Ga2Sn2S5 [Pna21, #33] was studied in MS2, where its energy of formation equals -0.6 eV per atom.
dolomite calcium magnesium dicarbonate was studied in DFT-HSE06, where its energy of formation equals -2.2 eV per atom. Experiment gives CaMg(CO3)2 (R-3) a formation enthalpy of -2326.3 kJ/mol (dolomite, 298 K).
Within r²SCAN+rVV10, corrected for spin-orbit coupling, AlB2-type hafnium diboride is found to have an energy of formation of -1.1 eV per atom. Experimentally, HfB2 (P6/mmm) has a formation enthalpy of -80 kcal/mol (298 K).
rock-salt AgCl [Fm-3m] was studied in LAK, where its energy of formation equals -0.9 eV per atom. Measurements on it find a formation enthalpy of -127.1 kJ/mol, or -0.6587 eV/atom (298 K).